[LDA] ordered WReS₀.₅Se₃.₅ (space group P3m1, trigonal), on the lattice of W2Sn2SSe7: density of states within about 0.4 eV of the Fermi energy = 0.403 states/eV per atom
[PBEsol] Co2SiO4 (space group Fd-3m): density of states within about 0.4 eV of the Fermi energy = 0.569 states/eV per atom, spin polarization ratio near the Fermi energy = -97.00 %, highest spin moment of any atom = 2.576 μB; vs experiment: Co2SiO4 (Pnma): ordered moment 3.87 μB (single crystal, for Co, Co1 site (4a), neutron diffraction)
[PBE] Pb₃C₂Ge (space group P3m1, trigonal): density of states within about 0.4 eV of the Fermi energy = 0.227 states/eV per atom
[LDA] Mg2VO4 (space group Fd-3m) (remark: doubtful): density of states within about 0.4 eV of the Fermi energy = 0.378 states/eV per atom, spin polarization ratio near the Fermi energy = 97.14 %
[PBEsol] Sn₆C₅ (space group C2/m, monoclinic): density of states within about 0.4 eV of the Fermi energy = 0.294 states/eV per atom
[AM05] orthorhombic Tl-2201 (space group Cmce, orthorhombic), -2.4% biaxial strain in the (001) plane: density of states within about 0.4 eV of the Fermi energy = 0.153 states/eV per atom
[PBEsol] MgCdCoO3 (space group P3m1): density of states within about 0.4 eV of the Fermi energy = 0.385 states/eV per atom, spin polarization ratio near the Fermi energy = -82.14 %, highest spin moment of any atom = 2.570 μB
[r²SCAN] La₂Mg₁₇ (space group R-3m, rhombohedral): density of states within about 0.4 eV of the Fermi energy = 0.435 states/eV per atom